Simulation summary

crystal & symmetry & case & method & remark & result \\
\hline
Ca2OCl2 & Cmmm & - & SevenNet-0+D3(BJ) (machine-learned potential) & without LO-TO splitting & ω_max(Γ) 453 1/cm \\
MgMnS2 & C2/m & +0.75% shear deformation between [001] and [010] & PET-OMat-S (machine-learned potential) & doubtful: it relaxed to a cell whose proportions differ from the given one's by over 8% & energy relative to the unstrained structure 0.092 meV atom⁻¹; σ_shear 0.222 GPa \\
VSn2S6 & - & sheet, -1% biaxial strain in its plane & PBEsol & doubtful & magnetization M 0.11 μ_B/atom \\
Hf2NbCr2N5 & R3m & - & MACE-MPA-0 (machine-learned potential) & - & V/N 10.4 Å³/atom \\
WTaCSi & R3m & - & PBEsol & - & density of states within about 0.2 eV of the Fermi energy 0.710 states/eV per atom; mean magnitude of the group velocity on the Fermi surface 4.281 10⁵ m/s \\
HgZn2Te3 & P63mc & - & r2SCAN & - & bulk modulus 45 GPa \\
Co2FeMg & Fm-3m & - & PBE & - & Debye temperature (elastic) 449.1 K \\
Ga5P2As3 & I-4m2 & - & PBE & - & V/N 23.0 Å³/atom \\